DFT results

an isolated pair of neutral Co and Hg atoms, lowest electronic state found, head-on collision, by centre-of-mass energy / scalar-relativistic MP2 (remark: not checked against measurements; far from CCSD(T), as second order isn't enough) / r_min at 10 eV: 1.659 Å
MgO (Fm-3m), C on O's site, charge +2, spin 1, about C2v symmetry, nucleus: O with 6 Mg at 1.92 to 2.16 Å, 3.11 Å from the atom with the most spin, mean of 2 alike / DD-PBE0 on HSE06 geometries (remark: this charge is never the stable one) / isotropic ¹⁷O hyperfine constant A_iso: -3.63 MHz / axial component of the ¹⁷O hyperfine tensor, (A∥ − A_iso)/2: -1.87 MHz / ¹⁷O quadrupolar coupling constant CQ: -0.57 MHz / net unpaired spin inside the atomic Voronoi polyhedron: 0.019 electrons
the aqueous cleavage of the Ga-O bond of [Ga(OH)3-OSi(OH)3]⁻ (a cluster model of a silicate of Ga) by H3PO4, 3 further explicit waters, etchant at 1 mol/L, a path on which the metal first binds the new group / ωB97M-V/SMD//B3LYP-D4 (remark: this method missed its lab check; no saddle was found, so a constrained structure stands in for it; includes the metal's uptake of water; the metal may hold too few waters; forms with a further bridge, which can be much lower, were left out) / Gibbs free energy of TS3 (Ga-O bond cleavage) relative to the separated reactants at 25 °C: -8.3 kJ/mol
clean (0001) facet of Ru, reaction Ru(C6H6)(chd) → C12H13Ru* + H* (by C-H scission; Ru(C6H6)(chd) = (benzene)(1,3-cyclohexadiene)ruthenium) at a full inhibitor layer of acetic acid (bound by AcOH → C2H3O2* + ½ H2; 7.6 per nm²), less one molecule per cell,, supercell area of 1.57 nm² / optB88-vdW//r2SCAN+rVV10 (remark: not checked against measurements) / transition-state energy relative to the separated reactants: 1.98 eV / transition-state energy relative to the adsorbed state: 2.64 eV / ΔETS, inhibited minus uninhibited surface, each at its best site: 4.44 eV / E(adsorbed products) − E(separated reactants): 1.53 eV
gas-phase reaction SbEt2 → SbEt + Et / PBE0-D3(BJ) / Sb-C internuclear distance to the outgoing ligand in the undissociated reactant: 2.174 Å / total Mayer-Wiberg bond order to the leaving ligand: 0.95 / relaxed force constant of the dissociating bond: 190 N/m / total Bader charge of the departing ligand in the reactant complex: -0.33 e / De (frozen fragment geometries): 251 kJ/mol
SiH4 adsorbed on Ir(111), with a quarter layer of O in fcc hollows (2×2), coverage 0.98 per nm², intact / vdW-DF2 (remark: not checked against measurements; at best metastable, as a reacted form is lower in r2SCAN+rVV10) / adsorption energy, defined as E(adsorbate/surface) − E(surface) − E(free adsorbate): -0.42 eV
acetylacetone (enol) adsorbed on bare Co(0001), intact molecule, surface coverage 1.19 nm^-2 / vdW-DF2 / minimum C-Co distance between adsorbate C and surface Co: 2.10 Å
hydroxylated m-ZrO2(-111) slab carrying 4.5 bridging OH per nm², reaction C2H5O* → C2H4 + O* + H* at a full inhibitor layer of ethanol (bound by EtOH + OH* → C2H5O* + H2O; 4.5 per nm²), supercell area of 1.33 nm² / ωB97M-V//r2SCAN+rVV10 (remark: r2SCAN+rVV10 missed its lab check on layers' densities and losses) / energy barrier: 1.76 eV / energy of reaction to the adsorbed products: 0.89 eV / reaction energy with products at infinite separation: 1.32 eV / gaseous product desorption energy: 0.43 eV
NaSi6 (Cmcm), r2SCAN structure, axes a < b < c / LAK + Boltzmann transport with a constant mean free path (remark: not checked against measurements) / transverse orbital magnetoresistance ratio averaged over three axes for field times mean free path of 100 T nm: 0.86 % / transverse orbital magnetoresistance ratio averaged over three axes for field times mean free path of 1000 T nm: 38 % / three-axis-averaged longitudinal orbital magnetoresistance at Bλ = 100 T·nm: 0.47 % / three-axis-averaged longitudinal orbital magnetoresistance at Bλ = 1000 T·nm: 20 %
WO3 (P21/c), interstitial P / r2SCAN with HSE06 band edges (remark: a lower state may be missing; a charge may not be stable; an unsure finite-size correction; the host's gap is unsure) / (+3/+5) CTL above the VBM: 2.53 eV / (+3/+5) CTL below the CBM: 0.57 eV
Ge cluster model GeH(GeH3)2-GeH3 undergoing Ge-Ge oxidation by peroxyacetic acid in water, extra explicit H2O: 3, etchant: 1 mol/L, mechanism: one-step oxidation / LC-ωPBE-D3(BJ)/SMD//B3LYP-D4 (remark: this method missed its lab check; the change with temperature is unreliable; B3LYP-D4 and ωB97M-V disagree, so the saddle may be misplaced; ωB97M-V's barriers for Ge and SiGe are far above those from measured etch rates) / log10 of the Eyring rate constant per bond (s⁻¹) at 80 °C and 1 M etchant: -14.6
ScF3(100) at its fivefold site, reaction Sc* + 3 F* + SiI4(g) → Sc vacancy + ScF2I(g) + SiFI3(g) at a top Sc atom (originally bonded to 5 F), 1.62 nm² cell / rev-vdW-DF2//r2SCAN+rVV10 (remark: r2SCAN+rVV10 missed its lab check on which materials etch; the vacancy's form may be peculiar to r2SCAN+rVV10) / overall reaction energy, normalized per atom removed: 4.79 eV
Cu(C3H4N2)(H2O)3⁺ (aq), roughly seesaw, singlet, ligand bound by 1 ring N, protonated at ring N; ligand, in any protonation state: pyrazole / B3LYP-D4/C-PCM with no outer waters / d(O–H) of the most positively charged hydrogen: 0.971 Å / E_ZPE: 377.0 kJ/mol / ligancy of Cu: 4
Mo(110) with half a monolayer of O adsorbed at three-fold hollows in a (2×1) pattern, C atom (in C6H18N3Ti; bonded to 3 H and N; one of 6 alike) of the adsorbed product of the step Ti(NMe2)4 → Ti(NMe2)3* + NMe2*, surface coverage 0.89 nm⁻² / r2SCAN+rVV10 (remark: the product may have lower forms) / minimum C–H bond length: 1.09 Å / maximum C–H bond length: 1.10 Å / bonded C–N distance: 1.45 Å / perpendicular height above the outermost heavy atom of the adsorbate-free substrate: 2.5 Å
atomic B adsorbed on Cu(111) / rev-vdW-DF2 / q_ads (Bader): -0.08 e / ΔWF on adsorption, 0.9 nm² per adsorbate: 0.08 eV / largest harmonic frequency of the adsorbed species: 608 cm⁻¹
solid Cu(C8H14NO)2 (C8H14NO has SMILES CC([O-])=CC(C)=NC(C)C), molecular solid crystallizing in C2/c, primitive cell containing 2 formula units / r2SCAN-D4//rev-vdW-DF2 (remark: the same calculation in rev-vdW-DF2 missed its lab check on differences between like compounds; melting and decomposition are ignored; this method overstates metal-organics' vapor pressures, on average over tenfold) / log10 of the vapor pressure in Pa at 25 °C: -2.3 / log10 of the vapor pressure in Pa at 100 °C: 1.6 / log10 of the vapor pressure in Pa at 150 °C: 3.4 / log10 of the vapor pressure in Pa at 200 °C: 4.8 / solid–vapour equilibrium temperature at 1 Torr: 386 K